DFT results

Calculations on a neutral vacancy on the Y sublattice in Y3Au2Ag3 [P31m] (cell size N_atoms = 24) with DFT-PBEsol yield a D(E) averaged from about 0.4 eV below to about 0.4 eV above EF of 0.632 states/eV per atom.
With DFT-HSE06, we obtain for the Fe2CoPd3(110) surface [P4/mmm] (5.6 Å thin film) (remark: doubtful: the cells may be in different spin or electronic states, so their differences needn't come from the stated change) a D(E) averaged from about 0.2 eV below to about 0.2 eV above EF of 0.249 states/eV per atom, a spin polarization near the Fermi level of -11.53 % and a highest spin moment of any atom of 3.550 μB.